Relaxed structures from a DFT study of Ir(acac)3 adsorbed on Ir(100)

They can include metastable forms and reference structures, such as a clean host or a free molecule. Learned potentials proposed many of the starting structures, and made any amorphous part.

A slab (C15H21Ir126O6), relaxed in rev-vdW-DF2 with the first 75 atoms held:
168
Lattice="13.643 0 0 0 13.643 0 0 0 30" pbc="T T F"
Ir 0 0 6
Ir 2.729 0 6
Ir 5.457 0 6
Ir 8.186 0 6
Ir 10.914 0 6
Ir 0 2.729 6
Ir 2.729 2.729 6
Ir 5.457 2.729 6
Ir 8.186 2.729 6
Ir 10.914 2.729 6
Ir 0 5.457 6
Ir 2.729 5.457 6
Ir 5.457 5.457 6
Ir 8.186 5.457 6
Ir 10.914 5.457 6
Ir 0 8.186 6
Ir 2.729 8.186 6
Ir 5.457 8.186 6
Ir 8.186 8.186 6
Ir 10.914 8.186 6
Ir 0 10.914 6
Ir 2.729 10.914 6
Ir 5.457 10.914 6
Ir 8.186 10.914 6
Ir 10.914 10.914 6
Ir 1.364 1.364 7.929
Ir 4.093 1.364 7.929
Ir 6.822 1.364 7.929
Ir 9.55 1.364 7.929
Ir 12.279 1.364 7.929
Ir 1.364 4.093 7.929
Ir 4.093 4.093 7.929
Ir 6.822 4.093 7.929
Ir 9.55 4.093 7.929
Ir 12.279 4.093 7.929
Ir 1.364 6.822 7.929
Ir 4.093 6.822 7.929
Ir 6.822 6.822 7.929
Ir 9.55 6.822 7.929
Ir 12.279 6.822 7.929
Ir 1.364 9.55 7.929
Ir 4.093 9.55 7.929
Ir 6.822 9.55 7.929
Ir 9.55 9.55 7.929
Ir 12.279 9.55 7.929
Ir 1.364 12.279 7.929
Ir 4.093 12.279 7.929
Ir 6.822 12.279 7.929
Ir 9.55 12.279 7.929
Ir 12.279 12.279 7.929
Ir 0 0 9.859
Ir 2.729 0 9.859
Ir 5.457 0 9.859
Ir 8.186 0 9.859
Ir 10.914 0 9.859
Ir 0 2.729 9.859
Ir 2.729 2.729 9.859
Ir 5.457 2.729 9.859
Ir 8.186 2.729 9.859
Ir 10.914 2.729 9.859
Ir 0 5.457 9.859
Ir 2.729 5.457 9.859
Ir 5.457 5.457 9.859
Ir 8.186 5.457 9.859
Ir 10.914 5.457 9.859
Ir 0 8.186 9.859
Ir 2.729 8.186 9.859
Ir 5.457 8.186 9.859
Ir 8.186 8.186 9.859
Ir 10.914 8.186 9.859
Ir 0 10.914 9.859
Ir 2.729 10.914 9.859
Ir 5.457 10.914 9.859
Ir 8.186 10.914 9.859
Ir 10.914 10.914 9.859
Ir 12.286 1.345 11.828
Ir 1.361 1.372 11.807
Ir 4.108 1.377 11.805
Ir 6.828 1.369 11.807
Ir 9.555 1.364 11.81
Ir 1.365 4.093 11.79
Ir 4.106 4.102 11.795
Ir 6.826 4.095 11.807
Ir 9.545 4.091 11.807
Ir 12.266 4.084 11.795
Ir 1.369 6.813 11.806
Ir 4.085 6.842 11.829
Ir 6.817 6.822 11.811
Ir 9.544 6.817 11.807
Ir 12.264 6.808 11.805
Ir 6.813 9.548 11.806
Ir 9.541 9.548 11.8
Ir 1.383 9.567 11.831
Ir 12.267 9.551 11.805
Ir 1.344 12.261 11.834
Ir 4.103 12.277 11.806
Ir 6.83 12.281 11.8
Ir 9.559 12.281 11.806
Ir 4.064 9.57 11.871
Ir 12.307 12.261 11.869
Ir 2.736 0.018 13.615
Ir 5.478 0.003 13.618
Ir 8.191 0.001 13.628
Ir 2.735 2.747 13.61
Ir 5.459 2.735 13.626
Ir 8.187 2.729 13.629
Ir 10.914 2.728 13.629
Ir 13.642 2.752 13.612
Ir 2.73 5.436 13.614
Ir 13.639 5.44 13.61
Ir 5.457 5.458 13.629
Ir 8.185 5.457 13.629
Ir 10.912 5.452 13.626
Ir 5.473 8.19 13.638
Ir 8.181 8.185 13.629
Ir 10.895 8.182 13.618
Ir 13.637 8.164 13.613
Ir 5.487 10.924 13.634
Ir 8.185 10.915 13.626
Ir 10.884 10.905 13.633
Ir 10.899 13.64 13.638
Ir 0.015 0.019 13.725
Ir 2.713 8.171 13.721
Ir 13.607 10.875 13.73
Ir 2.763 10.955 13.734
C 0.397 8.571 15.632
C 2.34 13.257 15.639
C 0.959 0.227 15.73
C 1.8 8.009 15.732
O 0.288 9.99 15.696
O 2.407 11.839 15.718
H 1.057 1.321 15.799
H 1.74 6.913 15.814
H 3.449 1.348 16.316
H 12.452 1.655 16.346
H 12.98 6.812 16.312
H 4.377 13.464 16.345
H 3.983 6.674 16.412
H 12.022 8.32 16.381
C 3.389 0.271 16.53
C 13.023 7.888 16.538
C 2.825 8.491 16.641
C 13.522 13.427 16.589
H 11.428 0.238 16.713
H 4.94 8.154 16.69
C 12.395 0.722 16.919
C 4.011 7.625 16.956
Ir 1.3 10.942 17.163
O 13.469 12.305 17.188
O 2.784 9.589 17.279
H 3.128 0.117 17.588
H 13.303 8.03 17.593
H 12.435 0.938 18
H 4.033 7.445 18.043
O 0.161 10.006 18.535
O 2.319 11.951 18.581
C 0.182 10.256 19.796
C 2.066 11.895 19.841
H 11.787 9.772 20.216
H 2.861 0.169 20.37
H 12.909 8.418 20.409
C 1.061 11.131 20.447
H 4.016 12.479 20.499
C 12.789 9.498 20.58
C 2.968 12.761 20.678
H 0.962 11.215 21.527
H 12.853 9.705 21.654
H 2.745 12.675 21.747

A slab (C15H21Ir126O6), relaxed in rev-vdW-DF2 with the first 75 atoms held:
168
Lattice="13.643 0 0 0 13.643 0 0 0 30" pbc="T T F"
Ir 0 0 6
Ir 2.729 0 6
Ir 5.457 0 6
Ir 8.186 0 6
Ir 10.914 0 6
Ir 0 2.729 6
Ir 2.729 2.729 6
Ir 5.457 2.729 6
Ir 8.186 2.729 6
Ir 10.914 2.729 6
Ir 0 5.457 6
Ir 2.729 5.457 6
Ir 5.457 5.457 6
Ir 8.186 5.457 6
Ir 10.914 5.457 6
Ir 0 8.186 6
Ir 2.729 8.186 6
Ir 5.457 8.186 6
Ir 8.186 8.186 6
Ir 10.914 8.186 6
Ir 0 10.914 6
Ir 2.729 10.914 6
Ir 5.457 10.914 6
Ir 8.186 10.914 6
Ir 10.914 10.914 6
Ir 1.364 1.364 7.929
Ir 4.093 1.364 7.929
Ir 6.822 1.364 7.929
Ir 9.55 1.364 7.929
Ir 12.279 1.364 7.929
Ir 1.364 4.093 7.929
Ir 4.093 4.093 7.929
Ir 6.822 4.093 7.929
Ir 9.55 4.093 7.929
Ir 12.279 4.093 7.929
Ir 1.364 6.822 7.929
Ir 4.093 6.822 7.929
Ir 6.822 6.822 7.929
Ir 9.55 6.822 7.929
Ir 12.279 6.822 7.929
Ir 1.364 9.55 7.929
Ir 4.093 9.55 7.929
Ir 6.822 9.55 7.929
Ir 9.55 9.55 7.929
Ir 12.279 9.55 7.929
Ir 1.364 12.279 7.929
Ir 4.093 12.279 7.929
Ir 6.822 12.279 7.929
Ir 9.55 12.279 7.929
Ir 12.279 12.279 7.929
Ir 0 0 9.859
Ir 2.729 0 9.859
Ir 5.457 0 9.859
Ir 8.186 0 9.859
Ir 10.914 0 9.859
Ir 0 2.729 9.859
Ir 2.729 2.729 9.859
Ir 5.457 2.729 9.859
Ir 8.186 2.729 9.859
Ir 10.914 2.729 9.859
Ir 0 5.457 9.859
Ir 2.729 5.457 9.859
Ir 5.457 5.457 9.859
Ir 8.186 5.457 9.859
Ir 10.914 5.457 9.859
Ir 0 8.186 9.859
Ir 2.729 8.186 9.859
Ir 5.457 8.186 9.859
Ir 8.186 8.186 9.859
Ir 10.914 8.186 9.859
Ir 0 10.914 9.859
Ir 2.729 10.914 9.859
Ir 5.457 10.914 9.859
Ir 8.186 10.914 9.859
Ir 10.914 10.914 9.859
Ir 1.384 1.382 11.833
Ir 6.813 1.362 11.806
Ir 9.541 1.362 11.8
Ir 12.268 1.365 11.805
Ir 1.345 4.075 11.833
Ir 4.104 4.092 11.805
Ir 6.83 4.095 11.8
Ir 9.559 4.095 11.806
Ir 1.36 6.829 11.806
Ir 4.108 6.834 11.805
Ir 6.828 6.826 11.807
Ir 9.555 6.821 11.81
Ir 12.286 6.801 11.829
Ir 9.545 9.548 11.807
Ir 12.266 9.541 11.795
Ir 1.364 9.55 11.79
Ir 4.106 9.559 11.795
Ir 6.827 9.552 11.807
Ir 1.369 12.271 11.806
Ir 4.085 12.299 11.829
Ir 6.817 12.279 11.81
Ir 9.544 12.275 11.807
Ir 12.264 12.266 11.805
Ir 4.064 1.383 11.87
Ir 12.307 4.074 11.87
Ir 5.473 0.004 13.638
Ir 8.181 -0.001 13.629
Ir 5.488 2.738 13.634
Ir 8.186 2.729 13.626
Ir 10.884 2.719 13.634
Ir 2.736 5.477 13.613
Ir 5.477 5.46 13.618
Ir 8.191 5.458 13.629
Ir 10.899 5.454 13.638
Ir -0.001 8.208 13.613
Ir 2.734 8.204 13.61
Ir 5.459 8.192 13.626
Ir 8.187 8.186 13.629
Ir 10.914 8.185 13.629
Ir 2.73 10.892 13.613
Ir 5.457 10.915 13.629
Ir 8.185 10.915 13.629
Ir 10.912 10.909 13.626
Ir 13.638 10.896 13.61
Ir 10.894 13.64 13.618
Ir 13.636 13.623 13.613
Ir 13.608 2.688 13.732
Ir 2.764 2.769 13.732
Ir 0.015 5.474 13.723
Ir 2.713 13.626 13.723
C 0.391 0.385 15.635
C 2.337 5.072 15.635
O 0.304 1.804 15.707
O 2.425 3.653 15.707
C 0.945 5.659 15.73
C 1.783 13.44 15.73
H 1.024 6.755 15.805
H 1.703 12.344 15.805
H 3.423 6.818 16.311
H 12.948 12.282 16.311
H 12.007 0.158 16.363
H 4.364 5.3 16.363
H 12.42 7.041 16.375
H 3.951 12.057 16.373
C 3.37 5.742 16.533
C 13.001 13.358 16.533
C 2.837 0.258 16.615
C 13.535 5.197 16.616
H 11.43 5.592 16.706
H 4.942 13.504 16.709
C 12.379 6.1 16.938
C 3.992 12.996 16.938
O 2.844 1.368 17.234
Ir 1.366 2.728 17.163
O 13.53 4.087 17.236
H 3.098 5.597 17.59
H 13.273 13.503 17.59
H 12.39 6.304 18.021
H 3.978 12.79 18.02
O 0.284 1.757 18.559
O 2.451 3.696 18.558
C 0.427 1.906 19.829
C 2.323 3.533 19.827
H 4.327 4.063 20.348
H 13.193 0.035 20.395
H 12.068 1.4 20.383
H 3.178 5.405 20.422
C 1.379 2.714 20.462
C 13.094 1.102 20.644
C 3.303 4.333 20.641
H 1.387 2.707 21.55
H 13.248 1.238 21.72
H 3.176 4.168 21.716

A slab (C15H21Ir126O6), relaxed in rev-vdW-DF2 with the first 75 atoms held:
168
Lattice="13.643 0 0 0 13.643 0 0 0 30" pbc="T T F"
Ir 0 0 6
Ir 2.729 0 6
Ir 5.457 0 6
Ir 8.186 0 6
Ir 10.914 0 6
Ir 0 2.729 6
Ir 2.729 2.729 6
Ir 5.457 2.729 6
Ir 8.186 2.729 6
Ir 10.914 2.729 6
Ir 0 5.457 6
Ir 2.729 5.457 6
Ir 5.457 5.457 6
Ir 8.186 5.457 6
Ir 10.914 5.457 6
Ir 0 8.186 6
Ir 2.729 8.186 6
Ir 5.457 8.186 6
Ir 8.186 8.186 6
Ir 10.914 8.186 6
Ir 0 10.914 6
Ir 2.729 10.914 6
Ir 5.457 10.914 6
Ir 8.186 10.914 6
Ir 10.914 10.914 6
Ir 1.364 1.364 7.929
Ir 4.093 1.364 7.929
Ir 6.822 1.364 7.929
Ir 9.55 1.364 7.929
Ir 12.279 1.364 7.929
Ir 1.364 4.093 7.929
Ir 4.093 4.093 7.929
Ir 6.822 4.093 7.929
Ir 9.55 4.093 7.929
Ir 12.279 4.093 7.929
Ir 1.364 6.822 7.929
Ir 4.093 6.822 7.929
Ir 6.822 6.822 7.929
Ir 9.55 6.822 7.929
Ir 12.279 6.822 7.929
Ir 1.364 9.55 7.929
Ir 4.093 9.55 7.929
Ir 6.822 9.55 7.929
Ir 9.55 9.55 7.929
Ir 12.279 9.55 7.929
Ir 1.364 12.279 7.929
Ir 4.093 12.279 7.929
Ir 6.822 12.279 7.929
Ir 9.55 12.279 7.929
Ir 12.279 12.279 7.929
Ir 0 0 9.859
Ir 2.729 0 9.859
Ir 5.457 0 9.859
Ir 8.186 0 9.859
Ir 10.914 0 9.859
Ir 0 2.729 9.859
Ir 2.729 2.729 9.859
Ir 5.457 2.729 9.859
Ir 8.186 2.729 9.859
Ir 10.914 2.729 9.859
Ir 0 5.457 9.859
Ir 2.729 5.457 9.859
Ir 5.457 5.457 9.859
Ir 8.186 5.457 9.859
Ir 10.914 5.457 9.859
Ir 0 8.186 9.859
Ir 2.729 8.186 9.859
Ir 5.457 8.186 9.859
Ir 8.186 8.186 9.859
Ir 10.914 8.186 9.859
Ir 0 10.914 9.859
Ir 2.729 10.914 9.859
Ir 5.457 10.914 9.859
Ir 8.186 10.914 9.859
Ir 10.914 10.914 9.859
Ir 4.104 1.343 11.831
Ir 9.537 1.347 11.821
Ir 1.368 1.365 11.808
Ir 6.829 1.359 11.826
Ir 12.277 1.371 11.798
Ir 1.357 4.091 11.806
Ir 4.088 4.092 11.793
Ir 6.825 4.097 11.797
Ir 9.554 4.095 11.801
Ir 12.28 4.096 11.808
Ir 1.361 6.819 11.801
Ir 4.09 6.817 11.796
Ir 6.826 6.822 11.793
Ir 9.557 6.823 11.806
Ir 12.277 6.818 11.808
Ir 9.546 9.55 11.808
Ir 12.281 9.543 11.798
Ir 1.378 9.568 11.822
Ir 4.085 9.556 11.826
Ir 6.811 9.57 11.831
Ir 1.367 12.275 11.813
Ir 4.1 12.28 11.838
Ir 6.814 12.277 11.839
Ir 9.547 12.283 11.813
Ir 12.279 12.279 11.791
Ir 2.713 0.013 13.645
Ir 10.941 0.001 13.614
Ir 13.633 -0.001 13.614
Ir 0 2.726 13.627
Ir 2.723 2.736 13.629
Ir 10.92 2.73 13.624
Ir 5.442 2.761 13.608
Ir 8.201 2.772 13.611
Ir 2.731 5.445 13.621
Ir 0.002 5.46 13.627
Ir 5.457 5.457 13.621
Ir 8.184 5.469 13.621
Ir 10.913 5.455 13.627
Ir 2.713 8.143 13.611
Ir 5.473 8.152 13.608
Ir 8.192 8.179 13.629
Ir 10.915 8.188 13.626
Ir 13.638 8.184 13.624
Ir 8.202 10.902 13.645
Ir 10.925 10.915 13.614
Ir 13.617 10.914 13.615
Ir 5.423 0.016 13.704
Ir 5.49 10.898 13.702
Ir 8.239 0.035 13.825
Ir 2.676 10.88 13.826
O 6.062 0.013 15.727
O 4.853 10.881 15.724
C 7.403 0.42 15.768
C 3.509 10.484 15.768
C 2.477 11.488 15.94
C 8.445 13.07 15.936
H 6.889 2.514 15.959
H 4.001 8.386 15.955
H 10.37 11.187 16.127
H 1.483 11.083 16.181
H 0.575 13.387 16.154
H 9.434 13.483 16.182
H 8.607 2.129 16.337
H 2.288 8.79 16.336
C 7.569 1.773 16.418
C 3.33 9.134 16.416
C 8.297 11.723 16.48
C 2.64 12.823 16.507
H 1.636 1.069 16.735
H 9.328 9.848 16.708
C 9.531 10.923 16.791
C 1.417 13.64 16.818
O 7.235 11.298 17.056
Ir 5.47 12.261 17.082
O 3.706 13.228 17.087
H 7.296 1.688 17.482
H 3.606 9.213 17.48
H 9.819 11.141 17.837
H 1.128 13.426 17.863
O 4.859 10.915 18.443
O 6.114 13.587 18.447
C 4.988 11.095 19.711
C 6.034 13.379 19.715
H 7.631 1.03 20.318
H 6.037 1.798 20.281
H 5.04 9.029 20.259
H 3.429 9.759 20.32
C 5.524 12.23 20.336
C 6.566 0.872 20.546
C 4.492 9.941 20.538
H 5.543 12.219 21.424
H 6.453 0.683 21.619
H 4.612 10.123 21.611
